[r2SCAN+D3(BJ)] SrHfNb2O8 (P-3m1): direction-averaged hole mass m_h (harmonic mean) = 3.200 m_0
[HSE06 hybrid DFT] FrRbAg2Te2 (P-3m1), +3.38% shear, axes [11-20] and [1-100]: mean nearest-neighbour distance = 3.151 Å, minimum first-shell distance around Rb = 3.766 Å, longest Rb–X distance (X = first-shell neighbor) = 3.868 Å
[MS0] AgMn2InTe4 (I-42m), biaxially strained by -0.75% in the (001) plane: calculated band gap = 1.4 eV
[DFT (PBEsol)] Y2RuP (Amm2): density = 6.360 g/cm3, mean nearest-neighbour distance = 2.666 Å, a = 3.931 Å, b-axis lattice constant = 3.962 Å, c = 10.39 Å, mean Y-site bond distance (CN = 7) = 2.918 Å
[PET-MAD-S 1.6 (machine-learned potential)] TiGeO4 (Cmmm), uniaxial strain ∥ [001]: -0.75%: lattice thermal conductivity at room temperature, averaged over x, y and z = 21.22 W/(m K), orientation-averaged phonon thermal conductivity at room temperature for isotopically pure material = 21.59 W/(m K)
[DFT (PBEsol)] Zn7Se5Te2 (R3m): CBM effective mass = 0.08 m_0
[AM05] CuAuCdGeS3Te (P1), pressurized to 4 GPa: calculated band gap = 0.3 eV
[HSE03] TiNH (F-43m), +3% shear, axes [001] and [110]: calculated smallest valence-to-conduction band gap at the same k-point = 1.364 eV, E_strain = 0.939 meV per atom, stress in shear = 1.090 GPa
[HSE06+BSE] Mg2ZnO3 (P3m1), pressurized to 3 GPa: refractive index at 589 nm including excitonic effects = 1.874
[HSE06 hybrid DFT] MgYZn2Al (I-4m2): softest optical mode frequency at q = 0 (negative if unstable) = 104.3 cm^-1
[DFT (PBEsol)] SrIn5 (P6/mmm), +2.25% shear strain between [11-20] and [0001]: calculated band gap = 0.0 eV
[HSE06+D3] GaS (R-3m): softest optical mode frequency at q = 0 (negative if unstable) = 75.77 cm^-1